compound	symmetry	system	measured	functional	remark	γ_surf [J/m²]
zinc-blende AlAs	F-43m	(110) surface, 4.1 Å film	-	r²SCAN	doubtful: it includes the strain energy of another functional's geometry	0.68
gallium(0001)	R3̄m, rhombohedral	6.1 Å film	Ga (Cmce): mean surface energy = 0.77 J/m² (293 K)	rev-vdW-DF2	doubtful: it includes the strain energy of another functional's geometry	0.51
dhcp aluminum(0001)	-	11.8 Å film	Al (Fm-3m): mean surface energy = 0.98 J/m²	PET-OMAD-S (machine-learned potential)	-	0.97
Al2PAs	R3m	(11-20) surface, 5.9 Å film	-	SevenNet-0 (machine-learned potential)	-	0.71
Pb2SSe	R-3m	(11-20) surface, 6.4 Å film	-	WC	doubtful: it includes the strain energy of another functional's geometry	0.68
Cd₂Mg₂Se₃Te(112̄0)	P3m1, trigonal	6.6 Å film	-	PET-MAD-S 1.6 (machine-learned potential)	-	0.38
Fe₂PdPt(110)	Pmmm, orthorhombic	4.3 Å film	-	DFT-LDA	doubtful: it includes the strain energy of another functional's geometry	2.40
C₃Hf₂Ti(101̄0)	P3̄m1, trigonal	11.2 Å film	-	r²SCAN	doubtful: it includes the strain energy of another functional's geometry	4.12
Nb	Im-3m	(111) surface, 6.7 Å film	Nb (Im-3m): mean surface energy = 2.1 J/m² (high temperature, printed temperature unit doubtful)	GGA-PBE	doubtful: it includes the strain energy of another functional's geometry	2.43
niobium diarsenide(100)	C2/m, monoclinic	8.2 Å film	-	PET-OMAD-S+D3(BJ) (machine-learned potential)	-	2.18
Fe₂MnNi₃(110)	Pmmm, orthorhombic	4.0 Å film	-	MACE-MPA-0 (machine-learned potential)	-	1.78
AlCo	P-6m2	(11-20) surface, 4.1 Å film	-	MEAM (force field)	-	1.91
Al₆C₃S₂Se(101̄0)	P31m, trigonal	15.5 Å film	-	SevenNet-l3i5 (machine-learned potential)	-	0.87
tricobalt boride(010)	Pnma, orthorhombic	9.8 Å film	-	DFT-LDA	doubtful: it includes the strain energy of another functional's geometry	3.81
orthorhombic OsB2	Pmmn	(100) surface, 5.7 Å film	-	GGA-PBEsol	-	2.76
Pb5S3Se2	R-3m	(11-20) surface, 4.2 Å film	-	MACE-MPA-0 (machine-learned potential)	-	0.16